formula	system	theory	remark	⁷¹Ga quadrupolar coupling constant C_Q [MHz]
amorphous GaZnO_x (Ga/Zn = 5/1)	Ga atom (bonded to 5 O; 1.99 Å from the defect) at an O vacancy with two H 2.7 and 4.2 Å away (charge +2; as one H on metal and a hydroxyl; the missing O was bonded to 3 Ga; the metals nearest to the vacant site are Ga at 2.0 Å, Ga at 2.1 Å, Ga at 2.4 Å, Ga at 2.8 Å and Ga at 3.4 Å)	HSE06 on r²SCAN geometries	such values missed their lab check; a learned potential made the glass	-11.3